Calculated properties

At the LDA level, Pca2₁ ZrO₂ with 6.25% Sc on cation sites, compensated by vacancies on 1.56% of O sites ((111) film with εxx = εyy = +2% in the film plane, one Zr₃₀Sc₂O₆₃ SQS supercell, homogeneous reversal via space group Pbcm, O atoms traversing the cation planes) (remark: the same calculation in r2SCAN+rVV10 missed its lab check; real films switch at far lower fields) shows an Ec,int from the path's maximum slope, forward direction of 16.9 MV/cm and a backward intrinsic coercive field (maximum-slope estimate from the switching path) of 17.2 MV/cm.
According to PBEsol, polar orthorhombic (Pca21) Hf0.5Zr0.5O2 with Sc on 6.25% of the cation sites and compensating vacancies on 1.56% of the O sites ((111) film at -1% biaxial strain, one quasi-random Hf15Zr15Sc2O63 cell, uniform polarization reversal with the polar and spacer layers swapping roles) (remark: the same calculation in r2SCAN+rVV10 missed its lab check; real films switch at far lower fields) has an Ec,int from the path's maximum slope, forward direction of 11.3 MV/cm and a backward intrinsic coercive field (maximum-slope estimate from the switching path) of 10.1 MV/cm.
According to LDA, polar orthorhombic (Pca21) Hf0.5Zr0.5O2 with Fe on 12.5% of the cation sites and compensating vacancies on 3.12% of the O sites (stress-free, one quasi-random Hf14Zr14Fe4O62 cell, uniform polarization reversal with the polar and spacer layers swapping roles) (remark: the same calculation in r2SCAN+rVV10 missed its lab check; an electronic state is unsure; real films switch at far lower fields) has an Ec,int from the path's maximum slope, forward direction of 10.5 MV/cm and a backward intrinsic coercive field (maximum-slope estimate from the switching path) of 8.0 MV/cm.
According to PBEsol, Al–Ti co-doped polar o-phase HfO₂ (Pca2_1) with Al on 12.5% and Ti on 6.25% of cation sites, compensated by vacancies on 3.12% of O sites (stress-free, single Hf₂₆Al₄Ti₂O₆₂ special quasirandom structure, collective polarization reversal through the Pbcm intermediate with oxygen crossing the cation planes) (remark: the same calculation in r2SCAN+rVV10 missed its lab check; the polar phase is strongly distorted; real films switch at far lower fields) has an Ec,int from the path's maximum slope, forward direction of 15.4 MV/cm and a backward intrinsic coercive field (maximum-slope estimate from the switching path) of 14.1 MV/cm.